formula, space group, case, theory, remark, maximum zone-center phonon frequency (no LO-TO splitting) [cm^-1]
yttrium orthoaluminate, Imma, -2% uniaxial strain along [100], DFT (PBEsol), without LO-TO splitting, 776
CoCu₂Pd₂, P3m1, at 16 GPa, MACE-MPA-0 (machine-learned potential), without LO-TO splitting, 290
Pt₂AgAu, P2/m, -, EAM (force field), without LO-TO splitting, 193
RbPBr6, C2/m, -1.5% biaxial strain in the (001) plane, DFT (r2SCAN), without LO-TO splitting, 356
Hg3SSe2, I-4m2, -, DFT (LDA), without LO-TO splitting, 240
Sn₃GeSi, R3m, +3.6% shear strain between [1-100] and [0001], DFT (r2SCAN), without LO-TO splitting, 359
Cd₄Zn₃S₆Se, R3m, "+1% biaxial strain in the (0001) plane, other dimensions held", SevenNet-l3i5 (machine-learned potential), without LO-TO splitting, 301
CoPdPt₂N, P4/mmm, -, hybrid DFT (HSE06), doubtful; without LO-TO splitting, 617
cadmium selenide, R3m, -2% uniaxial strain along [1-100], PET-MAD-S 1.6 (machine-learned potential), without LO-TO splitting, 199
ScPdAs, F4̄3m, -, vdW-DF-cx, without LO-TO splitting, 227
Na₂CuAs, Cmcm, +2% uniaxial strain along [001], hybrid DFT (HSE06), without LO-TO splitting, 286
Fr₆Te₂SeS, P3, -, PET-MAD-S 1.6 (machine-learned potential), without LO-TO splitting, 245
Bi2Te2O7, C2/m, +2% uniaxial strain along [100], DFT (PBEsol), without LO-TO splitting, 674
RbLiGa₂S₄, I4̄, -, DFT (r2SCAN), without LO-TO splitting, 366
PbBrI, R-3m, at 3 GPa, SevenNet-0+D3(BJ) (machine-learned potential), without LO-TO splitting, 138
2H-niobium diselenide, -, +3% shear strain between [1-100] and [0001], HSE06+D3(BJ), without LO-TO splitting, 326
Cd₂PdPtH₈, C2/m, -, PET-MAD-S 1.6 (machine-learned potential), without LO-TO splitting, 2145
manganese aluminum, Pm3̄m, "+2% biaxial strain in the (111) plane, other dimensions held", SevenNet-l3i5 (machine-learned potential), without LO-TO splitting, 298
CsBaHgSb, F4̄3m, -, PET-MAD-S 1.6+D3(BJ) (machine-learned potential), without LO-TO splitting, 92
La2GeMoO8, I-4, +0.8% biaxial strain in the (001) plane, DFT (r2SCAN), without LO-TO splitting, 896
TiTaMg₂, P4/mmm, -, MACE-MPA-0 (machine-learned potential), without LO-TO splitting, 209
Mg₂NbPd₃, P4/mmm, +1% biaxial strain in the (100) plane, DFT (r2SCAN), without LO-TO splitting, 282
LuScB₂O₆, R3̄, -1% uniaxial strain along [0001], DFT (PBEsol), without LO-TO splitting, 1228
FePt₂Ni, P4/mmm, +0.5% biaxial strain in the (001) plane, PET-OMat-S (machine-learned potential), without LO-TO splitting, 220